First-principles data

With HSE, we obtain for interstitial Zn in cristobalite-like GeSe2 in I-42d (remark: this charge state isn't settled) a distance from the Zn atom to its nearest neighbour, Se (charge +2) of 2.50 Å and a distance from the Zn atom to its nearest neighbour, Se (charge 0) of 2.45 Å.

Calculations on interstitial Zn in GeAsSe in Pnna with DD-RSH-CAM (remark: this charge state isn't settled) yield a distance from the Zn atom to its nearest neighbour, Se (charge +2) of 2.46 Å, a distance from the Zn atom to its nearest neighbour, Se (charge 0) of 2.47 Å and a distance from the Zn atom to its nearest neighbour, Se (charge -2) of 2.57 Å.

With DD-RSH-CAM, we obtain for interstitial Zn (Zn_i) in 2H-WSe2 in P63/mmc a distance from the Zn atom to its nearest neighbour, Se (charge +2) of 2.56 Å.